Relaxed structures from a DFT study of AlH3(N(CH3)3) adsorbed on Al/Co-terminated CoAl(110) precovered with 17.6 Co per nm²

They can include metastable forms and reference structures, such as a clean host or a free molecule. Learned potentials proposed many of the starting structures, and made any amorphous part.

A slab (Al33C3Co48H12N, net moment 32.7 μB), relaxed in rev-vdW-DF2 with the first 32 atoms held:
97
Lattice="9.8332 0 0 -3.2777 9.2708 0 0 0 27.5" pbc="T T F"
Al 0 0 6
Co 2.458 0 6
Al 4.917 0 6
Co 7.375 0 6
Co -0.819 2.318 6
Al 1.639 2.318 6
Co 4.097 2.318 6
Al 6.555 2.318 6
Al -1.639 4.635 6
Co 0.819 4.635 6
Al 3.278 4.635 6
Co 5.736 4.635 6
Co -2.458 6.953 6
Al 0 6.953 6
Co 2.458 6.953 6
Al 4.917 6.953 6
Co 0.819 1.159 8.007
Al 3.278 1.159 8.007
Co 5.736 1.159 8.007
Al 8.194 1.159 8.007
Al 0 3.477 8.007
Co 2.458 3.477 8.007
Al 4.917 3.477 8.007
Co 7.375 3.477 8.007
Co -0.819 5.794 8.007
Al 1.639 5.794 8.007
Co 4.097 5.794 8.007
Al 6.555 5.794 8.007
Al -1.639 8.112 8.007
Co 0.819 8.112 8.007
Al 3.278 8.112 8.007
Co 5.736 8.112 8.007
Al 0 0 10.012
Co 2.458 0 10.015
Al 4.916 -0.001 10.014
Co 7.375 0 10.016
Co -0.82 2.318 10.016
Al 1.639 2.317 10.012
Co 4.097 2.317 10.017
Al 6.555 2.316 10.012
Al -1.638 4.637 10.012
Co 0.82 4.636 10.016
Al 3.278 4.635 10.012
Co 5.737 4.635 10.015
Co -2.458 6.953 10.017
Al 0 6.954 10.014
Co 2.458 6.953 10.016
Al 4.917 6.953 10.012
Co 0.819 1.159 12.048
Al 3.277 1.156 12.033
Al 8.194 1.16 12.031
Al -0.001 3.476 12.031
Co 2.459 3.476 12.049
Al 4.917 3.477 12.03
Co 7.375 3.477 12.046
Al 1.639 5.794 12.031
Co 4.098 5.794 12.049
Al 6.555 5.793 12.03
Al -1.636 8.113 12.034
Al 3.278 8.112 12.03
Co 5.736 8.112 12.049
Co 5.734 1.157 12.055
Co -0.818 5.797 12.055
Co 0.821 8.111 12.057
Co 2.446 0.009 13.998
Co 4.921 0.003 13.997
Co 7.378 0.002 13.998
Co -0.819 2.318 14.004
Co 1.638 2.324 13.982
Co 4.098 2.325 13.995
Co 6.558 2.323 13.984
Co 0.819 4.631 13.998
Co 3.276 4.635 13.985
Co 5.735 4.636 14.004
Co 8.19 4.631 13.984
Co -0.001 6.948 13.999
Co 2.468 6.947 13.988
Co 4.916 6.954 13.985
Co 7.368 6.95 13.995
Co 6.55 9.269 13.982
H 2.419 0.026 16.326
H 0.181 7.036 16.292
H 1.617 9.062 16.322
C 0.181 7.056 17.409
C 1.583 9.032 17.438
C -0.829 9.257 17.442
H 4.951 0.785 17.823
H 2.55 1.008 17.83
H 1.028 6.456 17.77
H -0.761 6.624 17.771
H 2.423 8.425 17.799
H -1.765 8.815 17.806
N 0.312 8.441 17.89
Al 0.315 8.406 19.999
H 3.741 0.714 20.247
H 1.611 7.481 20.204
H -1.13 7.739 20.21

A slab (Al33C3Co48H12N, net moment 32.2 μB), relaxed in rev-vdW-DF2 with the first 32 atoms held:
97
Lattice="9.8332 0 0 -3.2777 9.2708 0 0 0 27.5" pbc="T T F"
Al 0 0 6
Co 2.458 0 6
Al 4.917 0 6
Co 7.375 0 6
Co -0.819 2.318 6
Al 1.639 2.318 6
Co 4.097 2.318 6
Al 6.555 2.318 6
Al -1.639 4.635 6
Co 0.819 4.635 6
Al 3.278 4.635 6
Co 5.736 4.635 6
Co -2.458 6.953 6
Al 0 6.953 6
Co 2.458 6.953 6
Al 4.917 6.953 6
Co 0.819 1.159 8.007
Al 3.278 1.159 8.007
Co 5.736 1.159 8.007
Al 8.194 1.159 8.007
Al 0 3.477 8.007
Co 2.458 3.477 8.007
Al 4.917 3.477 8.007
Co 7.375 3.477 8.007
Co -0.819 5.794 8.007
Al 1.639 5.794 8.007
Co 4.097 5.794 8.007
Al 6.555 5.794 8.007
Al -1.639 8.112 8.007
Co 0.819 8.112 8.007
Al 3.278 8.112 8.007
Co 5.736 8.112 8.007
Co 2.461 -0.001 10.016
Co 7.372 0.002 10.011
Co -0.82 2.32 10.014
Al 1.638 2.316 10.01
Co 4.097 2.318 10.02
Al 6.557 2.318 10.011
Al -1.639 4.636 10.013
Co 0.82 4.635 10.021
Al 3.279 4.637 10.01
Co 5.738 4.633 10.016
Co -2.454 6.95 10.014
Al -0.001 6.954 10.013
Co 2.456 6.953 10.014
Al 4.92 6.957 10.017
Al 1.639 9.269 10.011
Al 6.553 9.266 10.017
Al 8.21 1.149 12.034
Co 0.819 1.155 12.037
Al 3.272 1.157 12.036
Co 5.738 1.158 12.039
Al -0.003 3.469 12.038
Co 2.456 3.478 12.049
Al 4.917 3.483 12.036
Co 7.375 3.479 12.049
Co -0.822 5.796 12.048
Al 1.645 5.8 12.038
Co 4.101 5.796 12.037
Al 6.54 5.811 12.041
Al -1.659 8.121 12.041
Co 0.817 8.111 12.049
Al 3.293 8.1 12.034
Co 5.737 8.111 12.053
Co 4.893 0.017 13.971
Co 7.317 0.041 13.973
Co 1.633 2.321 13.973
Co 4.08 2.33 14.004
Co 6.532 2.334 13.971
Co 8.981 2.339 14.017
Co 0.82 4.635 14
Co 3.273 4.64 13.973
Co 5.745 4.638 14.01
Co 8.192 4.634 13.98
Co -2.421 6.926 13.996
Co 0.001 6.955 13.98
Co 2.427 6.977 14.017
Co -0.818 9.261 14.01
Co 9.816 0.045 14.058
Co 4.868 6.955 14.057
H -0.131 0.445 15.573
H 4.446 6.936 15.572
Al 5.958 7.954 15.982
H 7.327 1.137 16.68
H 3.014 8.954 16.679
H 7.033 7.191 16.912
C 7.003 0.272 17.277
N 4.9 8.706 17.62
H -0.384 1.115 17.833
H 3.729 6.955 17.83
H 6.506 0.625 18.198
C 9.134 0.242 18.42
C 4.45 7.538 18.418
H 5.317 6.908 18.656
H -3.098 8.901 18.657
H 3.97 7.881 19.35
H 8.651 0.583 19.351

A slab (Al33C3Co48H12N, net moment 32.7 μB), relaxed in rev-vdW-DF2 with the first 32 atoms held:
97
Lattice="9.8332 0 0 -3.2777 9.2708 0 0 0 27.5" pbc="T T F"
Al 0 0 6
Co 2.458 0 6
Al 4.917 0 6
Co 7.375 0 6
Co -0.819 2.318 6
Al 1.639 2.318 6
Co 4.097 2.318 6
Al 6.555 2.318 6
Al -1.639 4.635 6
Co 0.819 4.635 6
Al 3.278 4.635 6
Co 5.736 4.635 6
Co -2.458 6.953 6
Al 0 6.953 6
Co 2.458 6.953 6
Al 4.917 6.953 6
Co 0.819 1.159 8.007
Al 3.278 1.159 8.007
Co 5.736 1.159 8.007
Al 8.194 1.159 8.007
Al 0 3.477 8.007
Co 2.458 3.477 8.007
Al 4.917 3.477 8.007
Co 7.375 3.477 8.007
Co -0.819 5.794 8.007
Al 1.639 5.794 8.007
Co 4.097 5.794 8.007
Al 6.555 5.794 8.007
Al -1.639 8.112 8.007
Co 0.819 8.112 8.007
Al 3.278 8.112 8.007
Co 5.736 8.112 8.007
Al 0 0.001 10.014
Co 2.458 0 10.016
Al 4.917 0 10.012
Co 7.375 0 10.016
Co -0.82 2.318 10.015
Al 1.638 2.317 10.014
Co 4.097 2.318 10.016
Al 6.556 2.318 10.012
Al -1.639 4.635 10.012
Co 0.819 4.635 10.016
Al 3.277 4.634 10.012
Co 5.736 4.636 10.016
Co -2.459 6.954 10.016
Al 0 6.953 10.012
Co 2.459 6.953 10.015
Al 4.917 6.955 10.012
Al 3.277 1.159 12.031
Co 5.736 1.159 12.049
Al 8.196 1.16 12.033
Al -0.001 3.474 12.033
Al 4.916 3.478 12.031
Co 7.374 3.477 12.048
Co -0.819 5.794 12.049
Al 1.64 5.795 12.03
Co 4.097 5.795 12.046
Al 6.554 5.794 12.031
Al -1.64 8.112 12.03
Co 0.82 8.112 12.049
Al 3.277 8.111 12.03
Co 0.82 1.158 12.057
Co 2.456 3.474 12.055
Co 5.737 8.115 12.055
Co 4.915 0.002 13.985
Co 1.642 2.321 13.999
Co 4.1 2.321 13.998
Co 6.548 2.317 13.981
Co 9 2.327 13.997
Co -1.64 4.642 13.981
Co 0.819 4.644 13.994
Co 3.28 4.641 13.984
Co 5.735 4.636 14.004
Co 4.912 6.95 13.984
Co 7.373 6.95 13.998
Co -0.002 6.954 13.985
Co 2.456 6.955 14.003
Co -0.811 9.264 13.989
Co 4.089 9.269 13.995
Co 6.553 9.266 13.997
H 0.164 0.101 16.32
H 1.587 2.137 16.286
H 8.942 2.352 16.33
C 0.187 0.141 17.436
C 1.574 2.128 17.404
C 8.994 2.337 17.446
H 2.425 1.533 17.759
H 8.068 1.896 17.837
H 1.664 3.16 17.766
H -0.737 3.367 17.811
H -2.234 8.826 17.792
H 5.811 8.982 17.825
N 0.316 1.537 17.888
Al 0.36 1.545 19.997
H 1.668 0.637 20.196
H 0.501 3.13 20.209
H 8.758 0.872 20.251

A slab (Al33C3Co48H12N, net moment 31.4 μB), relaxed in rev-vdW-DF2 with the first 32 atoms held:
97
Lattice="9.8332 0 0 -3.2777 9.2708 0 0 0 27.5" pbc="T T F"
Al 0 0 6
Co 2.458 0 6
Al 4.917 0 6
Co 7.375 0 6
Co -0.819 2.318 6
Al 1.639 2.318 6
Co 4.097 2.318 6
Al 6.555 2.318 6
Al -1.639 4.635 6
Co 0.819 4.635 6
Al 3.278 4.635 6
Co 5.736 4.635 6
Co -2.458 6.953 6
Al 0 6.953 6
Co 2.458 6.953 6
Al 4.917 6.953 6
Co 0.819 1.159 8.007
Al 3.278 1.159 8.007
Co 5.736 1.159 8.007
Al 8.194 1.159 8.007
Al 0 3.477 8.007
Co 2.458 3.477 8.007
Al 4.917 3.477 8.007
Co 7.375 3.477 8.007
Co -0.819 5.794 8.007
Al 1.639 5.794 8.007
Co 4.097 5.794 8.007
Al 6.555 5.794 8.007
Al -1.639 8.112 8.007
Co 0.819 8.112 8.007
Al 3.278 8.112 8.007
Co 5.736 8.112 8.007
Co 2.456 0.001 10.025
Co 7.377 -0.001 10.01
Co -0.816 2.318 10.021
Al 1.641 2.32 10.017
Co 4.096 2.319 10.014
Al 6.557 2.319 10.004
Co 0.817 4.635 10.02
Al 3.274 4.632 10.007
Co 5.734 4.635 10.021
Al 8.192 4.636 10.009
Co -2.457 6.956 10.025
Al 0 6.957 10.011
Co 2.458 6.95 10.01
Al 4.917 6.956 10.006
Al -3.278 9.27 10.017
Al 1.637 9.268 10.008
Al 3.287 1.163 12.037
Co 5.742 1.164 12.007
Al 8.188 1.15 12.029
Al 0 3.483 12.042
Al 4.907 3.473 12.042
Co 7.373 3.476 12.043
Co -0.825 5.799 12.04
Al 1.638 5.801 12.034
Co 4.092 5.797 12.012
Al 6.546 5.794 12.038
Co 0.825 8.111 12.038
Al 3.261 8.115 12.031
Co 0.819 1.165 12.056
Co 2.462 3.489 12.059
Al -1.636 8.124 12.056
Co 5.721 8.098 12.054
Co 7.326 0.001 13.977
Co 9.795 0.002 13.977
Co 2.41 0.075 14.037
Co 4.873 0.102 14.022
Co 6.526 2.323 13.961
Co 8.973 2.324 13.998
Co 1.574 2.371 13.998
Co 4.021 2.379 14.029
Co 5.747 4.615 14.01
Co 8.173 4.646 13.976
Co 0.794 4.674 14.005
Co 3.277 4.677 14.006
Co 4.885 6.929 13.999
Co -0.068 6.955 13.98
Co 2.416 6.982 14.014
Co 7.33 6.968 14.007
H 3.773 0.884 15.011
H 3.472 6.222 14.998
Al 1.423 7.965 15.935
H 7.212 0.583 16.535
H 4.557 8.187 16.673
H 0.224 7.503 16.914
C 4.006 8.979 17.199
N 2.645 8.501 17.541
H 5.126 1.19 17.597
H 3.286 6.51 17.86
H 4.549 9.259 18.119
C 5.193 0.31 18.253
C 2.753 7.301 18.407
H 0.904 9.234 18.501
H 1.747 6.948 18.667
H 5.731 0.582 19.177
H 3.313 7.548 19.325

A slab (Al33C3Co48H12N, net moment 32.7 μB), relaxed in rev-vdW-DF2 with the first 32 atoms held:
97
Lattice="9.8332 0 0 -3.2777 9.2708 0 0 0 27.5" pbc="T T F"
Al 0 0 6
Co 2.458 0 6
Al 4.917 0 6
Co 7.375 0 6
Co -0.819 2.318 6
Al 1.639 2.318 6
Co 4.097 2.318 6
Al 6.555 2.318 6
Al -1.639 4.635 6
Co 0.819 4.635 6
Al 3.278 4.635 6
Co 5.736 4.635 6
Co -2.458 6.953 6
Al 0 6.953 6
Co 2.458 6.953 6
Al 4.917 6.953 6
Co 0.819 1.159 8.007
Al 3.278 1.159 8.007
Co 5.736 1.159 8.007
Al 8.194 1.159 8.007
Al 0 3.477 8.007
Co 2.458 3.477 8.007
Al 4.917 3.477 8.007
Co 7.375 3.477 8.007
Co -0.819 5.794 8.007
Al 1.639 5.794 8.007
Co 4.097 5.794 8.007
Al 6.555 5.794 8.007
Al -1.639 8.112 8.007
Co 0.819 8.112 8.007
Al 3.278 8.112 8.007
Co 5.736 8.112 8.007
Al 0 0 10.012
Co 2.458 0 10.016
Co 7.374 0 10.015
Co -0.819 2.318 10.016
Al 1.639 2.318 10.012
Co 4.097 2.317 10.016
Al 6.556 2.319 10.012
Al -1.638 4.636 10.014
Co 0.82 4.635 10.015
Al 3.277 4.635 10.012
Co 5.736 4.635 10.016
Co -2.458 6.953 10.016
Al 0 6.952 10.014
Co 2.458 6.953 10.016
Al 4.917 6.953 10.012
Al 1.638 9.27 10.012
Co 0.819 1.159 12.048
Al 3.279 1.159 12.031
Co 5.737 1.159 12.046
Al 8.194 1.158 12.03
Al 0.001 3.479 12.033
Co 2.459 3.476 12.048
Al 4.917 3.475 12.031
Al 1.637 5.793 12.033
Co 4.097 5.795 12.048
Al 6.556 5.794 12.031
Al -1.638 8.112 12.031
Al 3.278 8.113 12.03
Co 5.736 8.112 12.049
Co 7.377 3.479 12.055
Co -0.82 5.795 12.056
Co 0.818 8.109 12.055
Co 0.002 -0.001 13.985
Co 2.46 0.003 13.998
Co 4.921 0.004 13.984
Co 1.641 2.31 13.981
Co 4.098 2.317 14.004
Co 6.554 2.312 13.984
Co 9.014 2.309 13.994
Co 0.833 4.626 13.997
Co 3.285 4.636 13.981
Co 5.734 4.632 13.999
Co 8.191 4.631 13.998
Co 0.003 6.958 13.998
Co 2.467 6.955 13.994
Co 4.918 6.951 13.985
Co 7.367 6.959 13.989
Co 4.099 9.269 14.003
H 0.882 4.591 16.304
H -1.594 4.819 16.315
H -0.162 6.848 16.311
C 0.856 4.611 17.421
C -1.556 4.832 17.432
C -0.158 6.811 17.427
H 0.758 3.583 17.791
H 8.19 3.802 17.801
H 1.794 5.049 17.788
H 7.437 5.432 17.806
H 0.785 7.238 17.793
H -1.004 7.403 17.802
N -0.284 5.418 17.887
Al -0.275 5.417 19.996
H -0.416 3.833 20.216
H 1.169 6.085 20.211
H -1.574 6.332 20.225
